Crystal & Case & Theory & Remark & Result \\
\hline
clean adatom-bearing Si(111)-2×2 & band of the Si-H stretch of SiH bonded to three Si (one mode per cell) at the reacting site after the step AsH3(g) → AsH2* + H* (at an adatom and the nearest rest atom (bare Si and bare Si)), cell covering 1.5 square nanometres & GGA-PBEsol & not checked against measurements; the product may have lower forms & per-cell infrared absorption intensity for light polarized normal to the surface 5.0 km/mol \\
OH-terminated α-cristobalite SiO₂(101) with 4.9 single Si-OH groups per nm² & band of the bend of OH bonded to Hf and Si (one mode per cell) at the reacting site before the step O-HfCl3* + MeOH → O-HfCl2(OMe)* + HCl (earlier: HfCl4 binds at O-H and loses Cl as HCl), cell covering 1.6 square nanometres & GGA-PBEsol & not checked against measurements; rough, from few k-points & infrared intensity per cell, sum of the two in-plane polarizations 96 km/mol \\
β-Si₃N₄(0001) functionalized with NH₂ at 6.0/nm² and NH at 6.0/nm² & band of the antisymmetric N-H stretch of NH2 bonded to Hf (the lower in wavenumber of 2 such; one mode per cell) at the reacting site after the step N-H* + N-Hf(NH2)3* → (N)2Hf(NH2)2* + NH3 (earlier: HfCl4 binds at N-H and loses Cl as HCl, then NH3 replaces the grafted group's Cl with NH2, releasing HCl (three times)), cell covering 1.5 square nanometres & r2SCAN+rVV10 & not checked against measurements; the product may have lower forms & per-cell infrared absorption intensity for light polarized normal to the surface 0.0 km/mol \\